First-principles data

When an ordered monolayer of the phosphonic acid C8H19O3P (R-PO(OH)2 → RPO3H* + ½ H2, R = octyl) on bare TiC(100) (3.06 molecules per nm², 2 per cell) is calculated with r2SCAN+rVV10 on rev-vdW-DF2 geometries (remark: this kind of calculation missed its lab check; such changes were mostly too negative), the change in work function on coating is -0.18 eV.
When an ordered monolayer of the sulfonic acid C6H6O3S (R-SO3H → RSO3* + H*, R = phenyl, H* on a surface anion) on rutile SnO2, clean (110) surface (3.11 molecules/nm², 2 per cell) is calculated with rev-vdW-DF2 (remark: this kind of calculation missed its lab check; sensitive to the slab's thickness; such changes were mostly too negative), the change in work function on coating (the step in the vacuum level, with no band bending) is -1.60 eV.
We ran r2SCAN+rVV10 on rev-vdW-DF2 geometries on an ordered monolayer of the amine C18H39N (R-NH2 → RNH2*, R = octadecyl) on bare β-Ga2O3(010) (4.37 molecules per nm², 3 per cell) (remark: this kind of calculation missed its lab check; such changes were mostly too negative; includes a rearrangement of the surface) and found that its change in work function on coating (the step in the vacuum level, with no band bending) is -2.46 eV.
We ran r2SCAN+rVV10 on rev-vdW-DF2 geometries on an ordered monolayer of the carboxylic acid C12H22O2 (R-COOH → RCOO* + ½ H2, R = undec-10-enyl) on pristine Ru(0001) (3.97 molecules/nm², 1 per cell) (remark: this kind of calculation missed its lab check; such changes were mostly too negative) and found that its change in work function on coating is -1.42 eV.